First-principles data

Q: What does r2SCAN give for the (100) face of Co2Cu5 in Immm (4.9 Å thick)?
A: The workfunction is 4.38 eV.

Task: estimate the HSE06 result for the (110) face of half-Heusler TiNiSb (12.5 Å thick).
Answer: workfunction 4.46 eV

Q: What does PBEsol+D3(BJ) give for a (001) surface slab of SrMg2Ag (thickness ≈ 13 Å, Cd substituted for the outermost Mg)?
A: The workfunction is 3.62 eV.

Q: What does vdW-DF-cx give for the (001) face of Na2IrO4 in C2/m (5.2 Å thick)?
A: The workfunction is 4.18 eV.

Task: estimate the PBEsol+SOC result for the (110) face of Fe3Pd5 in P4/mmm (3.8 Å thick).
Answer: workfunction 4.89 eV

Q: What does PBEsol give for the (11-20) surface of Nb2CSb in R-3m (6.5 Å film)?
A: The workfunction is 4.10 eV.

Task: estimate the PBEsol result for the (110) face of MoPt2 in Immm (13.5 Å thick).
Answer: workfunction 5.30 eV

Task: estimate the HSE06 result for the (100) face of CaNiPN in P4/nmm (10.9 Å thick).
Answer: workfunction 3.22 eV

Task: estimate the PBEsol result for the (11-20) surface of ZrPd2O6 in P-31m (7.6 Å film).
Answer: workfunction 6.50 eV

Q: What does r2SCAN give for a 2D sheet of NbSn2S4Se2 in C2/m (N = 3 layers)?
A: The workfunction is 5.66 eV.

Q: What does LDA give for the (10-10) face of Y3PtAl3Ge2 in P-62m (6.0 Å thick)?
A: The workfunction is 2.98 eV.

Task: estimate the PBEsol result for the (101) face of Sc4IrBi2 in I4/mcm (12.3 Å thick).
Answer: workfunction 3.67 eV